DFT results

| formula | system | method | remark | result |
|---|---|---|---|---|
| Mo substituting for one Rh atom in the first layer of the Rh(110) surface | - | r2SCAN+rVV10 on rescaled rev-vdW-DF2 geometries | the same calculation in rev-vdW-DF2 missed its lab check on pure metals | Mo-for-Rh substitution energy vs. solid molybdenum and rhodium -0.61 eV; segregation energy relative to the equivalent site 5.2 Å below the surface (negative if this site is favored) 0.42 eV |
| one P atom filling a single Si vacancy in the uppermost plane of the Ni/Si-terminated NiSi (111) facet | lattice parameters b < a < c | rev-vdW-DF2 | this method missed its lab check on pure metals | substitution energy of P for Si (P referenced to gas-phase PH₃ minus 3/2 H₂, Si to solid Si) -0.77 eV; segregation energy relative to the equivalent site 4.9 Å below the surface (negative if this site is favored) -0.61 eV |